Simulation summary

| compound | case | method | remark | shortest Mn–C bond length [Å] | longest Mn–C bond [Å] | Mn–Si bond length to the surface [Å] | z coordinate relative to the highest non-hydrogen atom of the slab without adsorbate [Å] |
|---|---|---|---|---|---|---|---|
| Si(100)-(2×1), with one H on each dimer atom | Mn atom (in C5H5Mn; bonded to 5 C, and to Si of the surface) of the adsorbed product of the step Si-H* + MnCp2 → Si-Mn(C5H5)* + CpH, coverage 0.85 per nm² | r2SCAN+rVV10 | the product may have lower forms | 2.31 | 2.33 | 2.44 | 2.3 |